Calculated properties

gas-phase reaction Al(NMe2)3 + H2S → Al(NMe2)2(SH) + HNMe2 by PBE0-D3(BJ) (remark: not checked against measurements) => reaction enthalpy change, ΔH_rxn (298 K) -32.8 kJ/mol, reaction entropy at a temperature of 298 K and a pressure of 1 bar 38 J/(mol K)
GaN (wurtzite), Sc content 50% of all cation sites, Sc in alternate (0001) layers only, unstressed, Ga24Sc24N48 simulation cell, collective (uniform) polarization switching through a layered hexagonal intermediate structure by DFT (PBEsol) => half the switched polarization along c 107.1 μC/cm²
electron-impact ion-pair formation from gas-phase TiOI giving TiI⁺ and O⁻ by PBE0-D3(BJ)//ωB97X-D3(BJ) (remark: not checked against measurements) => E_th (thermochemical, 0 K) 12.31 eV
regular Ge-O bond near the interface of GeO2 on Ge(001), 1.4 Å into the amorphous GeO2 from interface 1, total charge 0, reaction: Ge-O + HF → Ge-F + H-O by r2SCAN+rVV10 (remark: one path at one site in one model; may include a change elsewhere in the stack; the bonds that change differ from those named; the reactants have a lower arrangement; not checked against measurements) => E_IS relative to neutral site + HF(g) -0.42 eV
amorphous InGaZnO4 of low density (5.24 g/cm³), In atom (bonded to 5 O; 3.52 Å from the defect) at an O vacancy holding two H (charge +2; as one H on metal and a hydroxyl; the missing O was bonded to 2 Ga and 1 Zn; nearest metals Ga at 1.8 Å, Zn at 2.0 Å, Ga at 2.7 Å, Zn at 3.1 Å and Zn at 3.6 Å) by r2SCAN meta-GGA (remark: not checked against measurements; a learned potential made the glass; without the cell's charged background, about 0.2 eV higher per unit of positive charge; with the core hole its sign may differ) => initial-state ΔBE(In 1s) vs. the In mean in the defect-free film -0.09 eV, initial-state In 1s core-level shift (CLS) from the same atom's binding energy in the pristine structure 0.08 eV
MoCl3 on Si-terminated tetragonal MoSi2(112) by detailed balance with unit sticking on RPBE//rev-vdW-DF2 (remark: the same calculation in rev-vdW-DF2 missed its lab check on binding energies; some starts fell apart, so it may be short-lived) => log10 k_des(200 °C) in s⁻¹ -17.7, log10 k_des(300 °C) in s⁻¹ -11.4, log10 k_des(400 °C) in s⁻¹ -7.1
the reaction C2H6* → C2H5* + H* on Al-terminated γ-TiAl(110) by harmonic transition-state theory on RPBE//rev-vdW-DF2 (remark: a lower minimum than the products' lies just after the saddle) => log10 of the backward rate constant in site⁻¹ s⁻¹ at 300 °C and unit coverages 1.4
amorphous SiOCN with 11% H (modelled as Si40O40N18C10H14), reaction Si-C + H2O → Si-OH + H-C of one molecule with one Si-C bond, mean over 3 typical bonds by r2SCAN+rVV10 (remark: barely checked against measurements; the glass is a bond-switching model; probably about 0.2 eV too low, to judge by coupled cluster on molecules) => relative TS energy ΔE_TS (w.r.t. the gas-phase reactant and guest-free glass) 1.60 eV, E_TS − E(lowest state of the molecule beside the bond) 2.16 eV
the reaction Co(iPr-dad)* → Co* + iPr-dad* on Co/Si-terminated CoSi(100), iPr-dad: 1,4-diisopropyl-1,4-diazabutadiene by optB88-vdW//rev-vdW-DF2 (remark: this method puts whole depositions too far uphill) => ΔE of reaction with adsorbates at infinite separation 0.86 eV
ionizing collision of an electron with a free ZrF molecule yielding Zr + F⁺ + 2e by B2GP-PLYP-D3(BJ)//ωB97X-D3(BJ) (remark: not checked against measurements; a ground state's spin is unsure; spin-contaminated; an atom's spin-orbit lowering may be too small) => E_th (thermochemical, 0 K) 23.67 eV
densified a-SiO2, one Ne atom, at one cell's lowest site, centred 3.02 Å from the nearest atom of the undisturbed glass, closest contacts Ne to O 3.03 Å and Ne to O 3.03 Å by r2SCAN on r2SCAN+rVV10 geometries (remark: not checked against measurements; the glass is a bond-switching model) => incorporation energy E_inc (free-gas reference, negative means bound) -0.06 eV
SiH2Br2/HfSi(210) (Si termination, lattice parameters b < c < a) by rev-vdW-DF2 (remark: this method missed its lab check; some starts fell apart, so it may be short-lived) => adsorption energy E_ads (negative = bound) -2.04 eV, formation energy taking HBr(g), SiH4(g) and H2(g) as reference states -3.56 eV
hydroxylated (-111) face of monoclinic-phase ZrO2 bearing 4.5 bridging OH groups per square nanometer, C atom (bonded to 3 H and Si; one of 3 alike) of intact adsorbed SiMe3(NMe2), surface concentration Γ = 0.75 nm⁻² by PBEsol ΔSCF on r2SCAN+rVV10 geometries (remark: its lab check passed, but had no case like this; a bond of the surface opens) => C 1s binding energy (referenced to the vacuum level of the adsorbate-free surface, calibrated to one measured line) 289.20 eV
reaction TiCl4* + Si* → TiCl3* + SiCl* on Si-terminated TiSi(210) (axes b < c < a) by optB88-vdW//rev-vdW-DF2 (remark: the same calculation in rev-vdW-DF2 missed its lab check; a lower minimum lies just before the saddle) => E_a relative to separately adsorbed reactants 0.88 eV
CuAl (C2/m), point defect Cu_{i}, lattice parameter β = 125 deg by PBEsol + transition-state theory with r2SCAN vibrations (remark: the same calculation in r2SCAN missed its lab check on diffusion in compounds) => log10(D_defect,b / cm² s⁻¹) at 300 °C -13.7
polar Pca2₁ ZrO2 containing Ga on 6.25% of cation sites together with compensating O-site vacancies on 1.56% of O sites, (001) layer biaxially strained by 0%, one Zr30Ga2O63 quasirandom cell, no configurational averaging by DFT-LDA (remark: not checked against measurements) => a-axis length 5.197 Å, b 5.007 Å, unit-cell dimension along the c axis 5.028 Å
gaseous Rh(NMe2)2, name: bis(dimethylamido)rhodium by ωB97M-V//ωB97X-D3(BJ) => electronic energy of the S = 3/2 state relative to the S = 1/2 state 0.48 eV
O/RhAl(110), CsCl-type substrate, O coverage of 8.0 atoms/nm² after random deposition and anneal, averaged over 2 independent structures, in-plane cell area 100 Å² by r2SCAN meta-GGA => mean Al-O bond length at the interface with the substrate, added-atom bonds only 1.77 Å, mean Rh-O bond length at the interface with the substrate, added-atom bonds only 2.31 Å
the gas-phase dissociative electron attachment e⁻ + Rh(OH)2 → Rh(OH)⁻ + OH by CCSD(T)//ωB97X-D3(BJ) (remark: not checked against measurements; a ground state's spin is unsure) => E_th (thermochemical, 0 K) 2.27 eV
loss of SiH3 from Al(SiH3)2 to give Al(SiH3) in the gas phase by r2SCAN-D4//ωB97X-D3(BJ) (remark: not checked against measurements) => ΔE_diss(0 K) 1.87 eV
W(110) surface, no adsorbates or surface termination groups, reaction Cl* + H* → HCl (ligand's removal by adsorbed hydrogen; following HCl → Cl* + H*), lateral cell area of 1.13 nm² by r2SCAN+rVV10 (remark: not checked against measurements) => activation barrier 2.63 eV, barrier for the back reaction of the adsorbed products 0.02 eV, ΔE‡_overall, largest rise from any state to a subsequent one, desorption step included 3.04 eV
an isolated pair of neutral Pd and Ag atoms, lowest electronic state found, the interaction energy over the bare nuclei's repulsion by scalar-relativistic r2SCAN (remark: not checked against measurements) => screening function at r = 2.4 Å -0.000109
F⁻ attack on a Si(OSiH3)2(OCH3)-OSiH3 cluster representing SiO2 with Si–O bond rupture in aqueous medium, plus 3 explicit H2O, etchant conc. 1 M, proceeding associatively by ωB97M-V/SMD//B3LYP-D4 (remark: this method missed its lab check) => ΔE_elec of the reactant complex vs. separated reactants -33.7 kJ/mol, electronic energy of TS1 (Si–F bond formation) relative to the isolated reactants -44.5 kJ/mol, ΔE_elec of the intermediate (adduct) vs. separated reactants -59.8 kJ/mol, ΔE_elec of the Si–O bond-breaking transition state TS2 vs. separated reactants -2.6 kJ/mol, electronic energy of the product complex relative to the isolated reactants -57.9 kJ/mol
surface reaction CH3NH_ads → CH2NH_ads + H_ads on single-crystal Ru(10-15) by optB88-vdW//rev-vdW-DF2 (remark: not checked against measurements) => ΔE of reaction with adsorbates at infinite separation -0.10 eV
the gas-phase dissociative electron attachment e⁻ + SO2H2 → S(O)H2⁻ (as loosely held pieces) + O by CCSD(T)//ωB97X-D3(BJ) (remark: not checked against measurements) => E_th (thermochemical, 0 K) 3.52 eV
hexagonal BN, V_{B}–H_{i} complex, at the measured lattice, charge -1, spin 1/2, about C2v symmetry, nucleus: N with 1 H at 1.02 Å and 2 B at 1.40 Å, 2.7 Å from the atom with the most spin by r2SCAN on HSE06 geometries (remark: in a test radical the isotropic part was over 25% off the all-electron value) => ¹⁴N isotropic hyperfine coupling constant -5.43 MHz, ¹⁴N anisotropic hyperfine constant b (A∥ = a + 2b) 0.29 MHz
NH2/NH-terminated amorphous Si3N4 (4.3 NH2/nm², 4.3 NH/nm²), bis(cyclopentadienyl)dimethylhafnium adsorbed on a full inhibitor layer of acetic acid (bound by AcOH + NH2* → C2H3O2* + NH3; 4.3 per nm²), slab cell with a surface area of 1.16 nm² by r2SCAN+rVV10 (remark: one patch of a glass that a learned potential made; the slab has a lower form) => shortest hydrogen–oxygen distance, from the molecule to an inhibitor 2.37 Å, Δz of the precursor's Hf from the undisturbed layer's top heavy atom, positive above it 2.0 Å, net Bader charge of the adsorbed molecule 0.01 e
otherwise H-terminated Si(001)-(2×1) with a top layer of Ge, reaction GeH2* → Ge* + H2(g) (elimination from an adsorbed fragment; the group's H leaves with one of its own H atoms) bridging neighbouring atoms of two dimers in one row (Ge and Ge), lateral cell area of 2.36 nm² by rev-vdW-DF2//r2SCAN+rVV10 (remark: not checked against measurements) => net reaction energy to the desorbed, separated products 0.30 eV, reaction energy to the adsorbed products, before desorption 0.27 eV, E_des of the gaseous product 0.03 eV
Ir(111) slab with a single As-for-Ir substitution at 4.4 Å depth by rev-vdW-DF2 (remark: this method missed its lab check on pure metals) => ΔE_sub (As from AsH3(g) − 3/2 H2(g), Ir to Ir(s)) 0.75 eV
Mo at the coincidence interface of Rh(111) with β-Si3N4(0001), most stable site, one solute atom per 1.56 nm², matched at 25:3 surface cells, rotated by 30°, Si3N4 strained by 2% and 2% by r2SCAN meta-GGA (remark: an idealized interface, with no sites tried inside the Si3N4) => d_min(Mo-Rh) at the Mo solute 2.57 Å, Bader charge of the Mo solute 1.10 e, m_Hirshfeld of the Mo solute 0.00 Bohr magnetons, volume of the Voronoi polyhedron around the Mo solute 13.5 Å3
free pair of neutral fluorine and lanthanum atoms, lowest electronic state found, relative to the separated-atom limit by scalar-relativistic PBE0 (remark: not checked against measurements) => interatomic potential at 1.2 Å 20.48 eV, interatomic potential at 1.3 Å 10.07 eV, interatomic potential at 1.4 Å 3.547 eV, interatomic potential at 1.5 Å -0.651 eV, interatomic potential at 1.6 Å -3.360 eV
hydroxylated wurtzite ZnO(0001), with 5.6 bridging OH per nm², reaction O-H* + SiMe3(NMe2) → O-SiMe3* + HNMe2 (SiMe3(NMe2) = (dimethylamino)trimethylsilane), 1.08 nm² cell by r2SCAN+rVV10 (remark: this method missed its lab check on barriers; a lower path may exist; includes a rearrangement of the surface; the polar slab has an unscreened field) => transition-state energy relative to the adsorbed state 1.05 eV